DFT results

## (111)-oriented bixbyite In2O3 with a clean surface, reaction In* + WF6(g) → [1 W in In's place, with 3 F adsorbed]* + InF3(g) at a top In atom (originally bonded to 5 O), 1.78 nm² cell
ωB97M-V//r²SCAN+rVV10 results
remark: not checked against measurements
ΔE_rxn of the conversion: -0.72 eV

## adsorbate-free rutile-type SnO2(110), reaction Sn* + MoF6(g) → [1 Mo in Sn's place, with 2 F adsorbed]* + SnF4(g) at a top Sn atom (originally bonded to 5 O), 1.29 nm² cell
r²SCAN+rVV10 results
remark: not checked against measurements; sensitive to the slab's thickness
ΔE_rxn of the conversion: -0.39 eV

## bare wz-ZnO(10-10), reaction Zn* + WF6(g) → [1 W in Zn's place, with 4 F adsorbed]* + ZnF2(g) at a top Zn atom (originally bonded to 3 O), 1.34 nm² cell
rev-vdW-DF2//r²SCAN+rVV10 results
remark: not checked against measurements
ΔE_rxn of the conversion: -0.45 eV

## HfO2(-111) (monoclinic phase, bare surface), reaction Hf* + WCl6(g) → [1 W in Hf's place, with 2 Cl adsorbed]* + HfCl4(g) at a top Hf atom (originally bonded to 6 O), 1.31 nm² cell
ωB97M-V//r²SCAN+rVV10 results
remark: not checked against measurements
ΔE_rxn of the conversion: -2.58 eV

## ZrO2(-111) (monoclinic phase, bare surface), reaction Zr* + SnCl4(g) → [1 Sn in Zr's place]* + ZrCl4(g) at a top Zr atom (originally bonded to 6 O), 1.33 nm² cell
HSE06-D3(BJ)//r²SCAN+rVV10 results
remark: not checked against measurements
ΔE_rxn of the conversion: 2.04 eV

## bare MgO(100), reaction Mg* + ZrCl4(g) → [1 Zr in Mg's place, with 2 Cl adsorbed]* + MgCl2(g) at a top Mg atom (originally bonded to 5 O), 1.41 nm² cell
ωB97M-V//r²SCAN+rVV10 results
remark: not checked against measurements
ΔE_rxn of the conversion: -1.36 eV

## clean α-Al2O3(0001), reaction Al* + TaF5(g) → [1 Ta in Al's place, with 2 F adsorbed]* + AlF3(g) at a top Al atom (originally bonded to 3 O), 1.37 nm² cell
HSE06-D3(BJ)//r²SCAN+rVV10 results
remark: not checked against measurements
ΔE_rxn of the conversion: -1.75 eV

## clean (010) facet of β-Ga2O3, reaction Ga* + NbF5(g) → [1 Nb in Ga's place, with 2 F adsorbed]* + GaF3(g) at a top Ga atom (originally bonded to 3 O), 1.37 nm² cell
ωB97M-V//r²SCAN+rVV10 results
remark: not checked against measurements; the surface is metastable, as it has a lower form
ΔE_rxn of the conversion: -2.03 eV

## (111)-oriented bixbyite Y2O3 with a clean surface, reaction Y* + Ga(CH3)3(g) → [1 Ga in Y's place]* + Y(CH3)3(g) at a top Y atom (originally bonded to 5 O), 1.94 nm² cell
ωB97M-V//r²SCAN+rVV10 results
remark: not checked against measurements
ΔE_rxn of the conversion: 5.80 eV

## clean α-Fe2O3(01-12), reaction Fe* + Al(CH3)3(g) → [1 Al in Fe's place]* + Fe(CH3)3(g) at a top Fe atom (originally bonded to 5 O), 1.35 nm² cell
RPBE//r²SCAN+rVV10 results
remark: not checked against measurements
ΔE_rxn of the conversion: -0.22 eV

## bare hexagonal La2O3(0001), reaction La* + SiBr4(g) → [1 Si in La's place, with 1 Br adsorbed]* + LaBr3(g) at a top La atom (originally bonded to 6 O), 1.20 nm² cell
ωB97M-V//r²SCAN+rVV10 results
remark: not checked against measurements
ΔE_rxn of the conversion: -1.74 eV

## bare rutile TiO2(110), reaction Ti* + SiF4(g) → [1 Si in Ti's place]* + TiF4(g) at a top Ti atom (originally bonded to 5 O), 1.15 nm² cell
HSE06-D3(BJ)//r²SCAN+rVV10 results
remark: not checked against measurements; sensitive to the slab's thickness
ΔE_rxn of the conversion: 1.29 eV

## bare Cr2O3(01-12), reaction Cr* + NbF5(g) → [1 Nb in Cr's place, with 2 F adsorbed]* + CrF3(g) at a top Cr atom (originally bonded to 5 O), 1.32 nm² cell
r²SCAN+rVV10 results
remark: not checked against measurements
ΔE_rxn of the conversion: 0.40 eV

## clean Cu2O(111), reaction Cu* + TiF4(g) → [1 Ti in Cu's place, with 3 F adsorbed]* + CuF(g) at a top Cu atom (originally bonded to 1 O), 1.24 nm² cell
RPBE//r²SCAN+rVV10 results
remark: not checked against measurements; a state may be metastable; its electronic state is in doubt; the new atom lies far from the old one's site
ΔE_rxn of the conversion: 1.48 eV

## (111)-oriented bixbyite Sc2O3 with a clean surface, reaction Sc* + SiCl4(g) → [1 Si in Sc's place, with 1 Cl adsorbed]* + ScCl3(g) at a top Sc atom (originally bonded to 5 O), 1.67 nm² cell
rev-vdW-DF2//r²SCAN+rVV10 results
remark: not checked against measurements
ΔE_rxn of the conversion: -0.92 eV

## clean NiO(100), reaction Ni* + TiCl4(g) → [1 Ti in Ni's place, with 2 Cl adsorbed]* + NiCl2(g) at a top Ni atom (originally bonded to 5 O), 1.38 nm² cell
rev-vdW-DF2//r²SCAN+rVV10 results
remark: not checked against measurements
ΔE_rxn of the conversion: -0.97 eV

## clean CoO(100), reaction Co* + BCl3(g) → [1 B in Co's place, with 1 Cl adsorbed]* + CoCl2(g) at a top Co atom (originally bonded to 5 O), 1.42 nm² cell
RPBE//r²SCAN+rVV10 results
remark: not checked against measurements
ΔE_rxn of the conversion: -1.34 eV

## bare CuO(111), reaction Cu* + BCl3(g) → [1 B in Cu's place, with 1 Cl adsorbed]* + CuCl2(g) at a top Cu atom (originally bonded to 3 O), 1.39 nm² cell
HSE06-D3(BJ)//r²SCAN+rVV10 results
remark: not checked against measurements; r2SCAN+rVV10 distorts this crystal's cell
ΔE_rxn of the conversion: -1.66 eV

## amorphous SiO2 with 1.4 free OH per nm², reaction Si* + TaF5(g) → [1 Ta in Si's place, with 1 F adsorbed]* + SiF4(g) at a top Si atom (originally bonded to 4 O), 1.45 nm² cell
HSE06-D3(BJ)//r²SCAN+rVV10 results
remark: not checked against measurements; one patch of a glass that a learned potential made; the site is in a strained three-membered ring; the surface is metastable, as it has a lower form
ΔE_rxn of the conversion: -1.31 eV